First-principles data

1. gas-phase insertion pathway from BCl3 + SiHCl to BCl2SiHCl2: PW6B95-D3(BJ)//ωB97X-D3(BJ) reaction enthalpy at 298 K -190.0 kJ/mol
2. gas-phase ligand exchange Ti(N(CH3)2)3Cp + SiH2Cl2 → Ti(N(CH3)2)2CpCl + SiH2ClN(CH3)2: r2SCAN-D4//ωB97X-D3(BJ) (remark: not checked against measurements) reaction enthalpy at 298 K -83.8 kJ/mol
3. gas-phase abstraction from WO2Cl2 by SiCl3 to form WO2Cl and SiCl4: ωB97M-V//ωB97X-D3(BJ) (remark: this method missed its lab check on transition metals' reaction enthalpies; strong spin-orbit coupling is left out) reaction enthalpy at 298 K -27.1 kJ/mol, Gibbs energy of reaction at 100 °C and 1 bar -25.5 kJ/mol, Gibbs energy of reaction at 200 °C and 1 bar -24.9 kJ/mol, Gibbs energy of reaction at 300 °C and 1 bar -24.2 kJ/mol, Gibbs energy of reaction at 400 °C and 1 bar -23.5 kJ/mol
4. gas-phase ligand-exchange reaction Ni(CH2CHCH2)2 + SiCl(CH3)3 → Ni(CH2CHCH2)Cl + Si(CH2CHCH2)(CH3)3: CCSD(T)//ωB97X-D3(BJ) (remark: not checked against measurements; a large T1 diagnostic) reaction enthalpy at 298 K 84.4 kJ/mol
5. gas-phase protolysis SiH(N(CH3)2)3 + CH3OH → SiH(N(CH3)2)2(OCH3) + HN(CH3)2: r2SCAN-D4//ωB97X-D3(BJ) reaction enthalpy at 298 K -49.3 kJ/mol
6. gas-phase ligand exchange Co(Me-amd)2 + Al(CH3)3 → Co(Me-amd)(CH3) + Al(Me-amd)(CH3)2, Me-amd: N,N'-dimethylacetamidinate: PW6B95-D3(BJ)//ωB97X-D3(BJ) (remark: not checked against measurements) reaction enthalpy at 298 K -35.2 kJ/mol
7. the gas-phase ligand exchange NbH3F2 + AlH3 → NbH4F + AlH2F: CCSD(T)//ωB97X-D3(BJ) (remark: not checked against measurements) reaction enthalpy at 298 K 41.3 kJ/mol
8. gas-phase ligand-exchange reaction Sn(C2H5)(CH3)3 + Zn(C2H5)2 → Sn(C2H5)2(CH3)2 + Zn(C2H5)(CH3): PW6B95-D3(BJ)//ωB97X-D3(BJ) (remark: not checked against measurements) reaction enthalpy at 298 K -8.5 kJ/mol